Formula, System, Method, Remark, ⁹¹Zr isotropic hyperfine coupling constant [MHz]
m-ZrO2, "silicon–hydrogen defect pair (Si_Zr–H_i), charge 0, spin 1/2, about C1 symmetry, nucleus: Zr with 7 O at 2.04 to 2.27 Å, 3.37 Å from the atom with the most spin", HSE06 hybrid DFT, this charge is never the stable one; the isotropic part is numerically unsure by about 3 MHz; the isotropic part lacks core polarization, -7.01